Calculations on Ta on Re's site at the I2 stacking fault on (0001) in Re (P6$_3$/mmc, #194) with DFT-r2SCAN (remark: this method missed its lab check) yield a Δγ per 1% of sites (dilute random solution estimate) of -33.0 mJ/m².

With PBEsol on HSE06 geometries, we obtain for a $\mathrm{C_{i}}$-$\mathrm{C_{Si}}$ pair in 4H-SiC (P6$_3$mc, #186) (4H polytype, charge +1, spin 1/2, on the quasi-cubic site of Si, about Cs symmetry, nucleus: C with 3 C at 1.40 to 1.47 Å, part of the defect, 1.4 Å from the atom with the most spin) an isotropic HFCC for ¹³C of -15.5 MHz, a dipolar part of the ¹³C hyperfine interaction, (A∥ − A$_{iso}$)/2 of -1.42 MHz and a spin-up minus spin-down electron count in the atom's Voronoi cell of 0.001 electrons.

Calculations on an O atom (bonded to 1 In and 2 Ga; 2.67 Å from the defect) (the higher in coupling of 2 such) at interstitial H (charge +1; as a hydroxyl; nearest metals Ga at 2.4 Å, Ga at 2.5 Å, In at 2.5 Å, Ga at 2.7 Å and Ga at 3.3 Å) in amorphous indium-gallium oxide (1:5 In:Ga) with DFT-r2SCAN (remark: such values missed their lab check; a learned potential made the glass) yield a ¹⁷O QCC (C_Q) of 6.61 MHz and an asymmetry parameter η of the electric field gradient tensor of 0.29.

With DFT-r2SCAN, we obtain for TiAl (P4/mmm, #123) (L1_0 structure, uniaxial compression along [110], other stresses relaxed) (remark: past the first instability in r2SCAN) a min. phonon freq. (14% compressive strain, small-supercell q-points, excl. Γ acoustic modes, imaginary if < 0) of 2.63 THz, a min. phonon freq. (16% compressive strain, small-supercell q-points, excl. Γ acoustic modes, imaginary if < 0) of 2.02 THz, a min. phonon freq. (18% compressive strain, small-supercell q-points, excl. Γ acoustic modes, imaginary if < 0) of -2.40 THz, a min. phonon freq. (20% compressive strain, small-supercell q-points, excl. Γ acoustic modes, imaginary if < 0) of -4.53 THz and a min. phonon freq. (30% compressive strain, small-supercell q-points, excl. Γ acoustic modes, imaginary if < 0) of -11.79 THz.

With LAK with a full core hole on r²SCAN geometries, we obtain for an O atom (neighbours In at 2.07 Å (which has 5 O), In at 2.08 Å (5 O), In at 2.11 Å (6 O)) in amorphous indium-gallium oxide (2:1 In:Ga) (no defects, quench #6, broadening = 1 eV, energy calibrated to expt. ZnO peak) (remark: such values missed their lab check; a learned potential made the glass) an O K-edge XAS peak position (5th of 5 peaks) of 547.0 eV.

Calculations on a regular Hf-O bond near the boundary between an amorphous HfO$_2$ layer and its amorphous SiO$_2$ underlayer (model 2) (0.9 Å into the amorphous HfO2 from interface 1, total charge 0, reaction: among the atoms of Hf-O + H2, a step that breaks Hf-O and H-H and forms Hf-O, Hf-H, Hf-O and O-H) with DFT-r2SCAN (remark: one path at one site in one model; a more direct path may be much lower; may include a change elsewhere in the stack; the end differs between HSE06 and r2SCAN; not checked against measurements) yield a reverse reaction barrier of 0.15 eV.

With HSE06 on r²SCAN geometries, we obtain for an O atom (bonded to 2 In, 1 Ga and 1 Zn; 2.82 Å from the defect) at an O vacancy with one H 2.7 Å away (charge -1; as H on metal; the missing O was bonded to 1 In and 2 Zn; the metals nearest to the vacant site are Zn at 1.2 Å, Zn at 1.8 Å, In at 2.3 Å, Ga at 2.9 Å and Ga at 2.9 Å) in amorphous InGaZnO4 (remark: such values missed their lab check; a learned potential made the glass; metals trap two of the electrons, and in HSE06 such forms are almost never as stable as charge +1) a ¹⁷O QCC (C_Q) of -1.83 MHz.

With HSE06 on r²SCAN geometries, we obtain for an O atom (neighbours Zn at 2.01 Å (which has 4 O), In at 2.16 Å (5 O), In at 2.23 Å (5 O), In at 2.31 Å (6 O); 2.75 Å from the defect) at an O vacancy with one H 2.3 Å away (charge 0; as H on metal; the missing O was bonded to 4 In; the metals nearest to the vacant site are In at 1.9 Å, In at 2.3 Å, In at 2.6 Å, In at 2.8 Å and In at 3.5 Å) in a-InGaZnO (In:Ga:Zn = 2:1:1) (remark: not checked against measurements; a learned potential made the glass; this form is never the stable one in HSE06) an A$_{iso}$(¹⁷O) of -38.9 MHz, a smallest-magnitude ¹⁷O A-tensor principal component of -32.8 MHz, a principal ¹⁷O hyperfine coupling constant of intermediate magnitude of -33.8 MHz and a ¹⁷O hyperfine tensor eigenvalue of greatest magnitude of -50.0 MHz.

Calculations on a short-circuited V(110)/Hf$_{0.5}$Zr$_{0.5}$O$_2$(001)/V(110) capacitor with a polar Pca2_1 film (8 cation planes thick, ordered alloy, bcc V strained to fit the film, abrupt single-domain model, polarization counted from cubic fluorite, polarized from bottom to top, with one O moved from the film's outermost layer into the electrode at the top interface, one per 79 Å², neutral cell) with PBEsol on r²SCAN+rVV10 geometries (remark: the same calculation in r2SCAN+rVV10 missed its lab check) yield an energy to transfer that O atom into the electrode of 0.28 eV.

With rev-vdW-DF2, we obtain for Al(N(CH$_3$)$_2$)F* → Al(N(CH$_3$)$_2$)* + F* on the Al/Ru-terminated RuAl(110) surface (remark: this method puts whole depositions too far uphill) a ΔE$_{rxn}$ (species adsorbed separately) of 0.95 eV.

With DFT-PBEsol, we obtain for the band of the Si-O stretch of O bonded to Al and Si (mixed with the Al-O stretch of O bonded to Al and Si; one mode per cell) at the reacting site after the step O-H* + SiMe3(NMe2) → O-SiMe3* + HNMe2 on hydroxylated α-Al$_2$O$_3$(1-102) with terminal and bridging OH densities of 4.1 and 4.1 nm⁻² (computational cell 1.2 nm² in area) (remark: not checked against measurements; the product may have lower forms) an infrared band strength per cell for out-of-plane polarisation of 190 km/mol.

Calculations on a $\mathrm{S_{N}}$-$\mathrm{Hf_{Al}}$ pair in wurtzite AlN (charge +1, spin 1/2, about Cs symmetry, nucleus: Al with 3 N at 1.85 to 1.86 Å and 1 S at 2.21 Å, 3.75 Å from the atom with the most spin, mean of 2 alike) with DD-PBE0 on HSE06 geometries (remark: the isotropic part lacks core polarization) yield a ²⁷Al isotropic hyperfine coupling constant of 9.32 MHz and a ²⁷Al anisotropic hyperfine constant b (A∥ = a + 2b) of 1.13 MHz.

With r²SCAN+rVV10, we obtain for CF$_2$ adsorbed on GaN(10-10), with one F on each top Ga and one H on each top N (non-dissociative adsorption, θ = 1.01 nm⁻²) (remark: at best metastable, as a reacted form is lower in r2SCAN+rVV10; a bond of the surface opens) a sum of the net atomic Bader charges over the adsorbate of -0.13 e and an adsorption-induced vacuum level shift of 0.39 eV.

With PBEsol on HSE06 geometries, we obtain for Sb on Si's site next to Se on Si's site in diamond cubic Si (Fd-3m) (charge 0, spin 1/2, about C3v symmetry, nucleus: Si with 4 Si at 2.35 to 2.36 Å, 3.86 Å from the atom with the most spin, mean of 3 alike) (remark: probably depends on the cell's size; the isotropic part lacks core polarization) a Fermi-contact hyperfine coupling a for silicon-29 of -11.1 MHz and an anisotropic ²⁹Si hyperfine constant b (A∥ = a + 2b) of -0.60 MHz.

With HSE06 on r²SCAN+rVV10 geometries, we obtain for zinc blende AlN with Be on 16.7% of the cation sites and Ti on 16.7% of the cation sites (stress-free, one quasi-random Al32Be8Ti8N48 cell) (remark: not checked against measurements) an energy referenced to the wurtzite polymorph of 47.1 meV per formula unit.

With HSE06 on r²SCAN geometries, we obtain for an O atom (bonded to 3 In and 1 Zn; 2.83 Å from the defect) at an O vacancy with one H 2.8 Å away (charge -1; as H on metal; the missing O was bonded to 3 In; the metals nearest to the vacant site are In at 1.5 Å, In at 1.9 Å, In at 2.3 Å, In at 2.8 Å and In at 3.4 Å) in amorphous indium-zinc oxide (5:1 In:Zn) (remark: such values missed their lab check; a learned potential made the glass; metals trap two of the electrons, and in HSE06 such forms are almost never as stable as charge +1) a ¹⁷O QCC (C_Q) of -2.33 MHz.